First-principles data

Measurements on GaSe (phase not stated) find a formation enthalpy of -161.2 kJ/mol, or -0.8354 eV/atom. beta-GaSe (P63/mmc) was studied in r²SCAN+D3(BJ), where its energy of formation equals -0.68 eV per atom. TaSiC2 (Pmm2) was studied in PBEsol (remark: doubtful: it includes the strain energy of another functional's geometry), where its energy of formation equals 0.44 eV per atom. MgCdTe<sub>2</sub> (R3m, no. 160) was studied in PET-OMAD-S (machine-learned potential), where its energy of formation equals -0.60 eV per atom. B<sub>4</sub>NAs<sub>3</sub> (Pmm2, no. 25) was studied in PBEsol, where its energy of formation equals 0.01 eV per atom. VPtIn (Amm2, no. 38) was studied in PBE, where its energy of formation equals -0.18 eV per atom. Within r2SCAN, NbWO4 (Cm) (remark: doubtful: it includes the strain energy of another functional's geometry) is found to have an energy of formation of -2.25 eV per atom. Ba<sub>4</sub>As<sub>3</sub> (I-43d, no. 220) was studied in MACE-MPA-0 (machine-learned potential), where its energy of formation equals -1.06 eV per atom. Within LDA, Ge<sub>5</sub>C (P3m1, no. 156) (remark: doubtful: it includes the strain energy of another functional's geometry) is found to have an energy of formation of 0.44 eV per atom.